formula	system	method	remark	result
amorphous In-Zn oxide (In:Zn = 1:1)	In atom (bonded to 5 O; 3.12 Å from the defect) at an O vacancy with one H 4.1 Å away (charge -1; as H on metal; the missing O was bonded to 2 In and 2 Zn; the metals nearest to the vacant site are Zn at 1.6 Å, In at 1.8 Å, In at 2.5 Å, In at 3.1 Å and Zn at 3.3 Å)	r2SCAN	such values missed their lab check, which had only other elements; a learned potential made the glass; metals trap two of the electrons, and in HSE06 such forms are almost never as stable as charge +1	¹¹⁵In C_Q 250 MHz; EFG asymmetry parameter η 0.54
non-crystalline In-Zn oxide of metal composition In:Zn = 5:1	In atom (bonded to 5 O; 2.83 Å from the defect) at interstitial H (charge -1; as a hydroxyl; nearest metals In at 2.6 Å, In at 2.8 Å, In at 2.8 Å, In at 2.8 Å and In at 2.8 Å)	HSE06 on r2SCAN geometries	such values missed their lab check, which had only other elements; a learned potential made the glass; it may ionize in a larger cell; metals trap two of the electrons, and in HSE06 such forms are almost never as stable as charge +1; includes a lasting rearrangement of the glass; the sign means little, as η is near 1	¹¹⁵In C_Q -160 MHz